{"compound": "low-cristobalite SiO2(101) (single-silanol coverage: 4.9 nm⁻²)", "system": "band of the Si-O stretch of O bonded to Mo and Si (mixed with the Mo-O stretch of O bonded to Mo and Si; one mode per cell) at the reacting site after the step O-Mo(NMe2)3* → O-MoH(NMe2)2* + MeN=CH2 (earlier: Mo(NMe2)4 binds at O-H and loses NMe2 as HNMe2), cell area 1.6 nm²", "method": "r2SCAN+rVV10", "remark": "the product may have lower forms", "mean length of the stretching bonds [Å]": 1.610, "Cartesian force constant between the bond's two atoms (along the bond) [eV/Å²]": 24.6, "share of the named motion in the band [%]": 68}
{"compound": "β-phase Si3N4 (0001) surface with areal densities of 6.0 NH2/nm² and 6.0 NH/nm²", "system": "band of the Si-N stretch of NH2 bonded to Si (mixed with the motion of the slab's own bonds; 7 modes per cell) at the reacting site before the step N-H* + HfI4 → N-HfI3* + HI, cell area 1.5 nm²", "method": "PBEsol", "mean length of the stretching bonds [Å]": 1.732}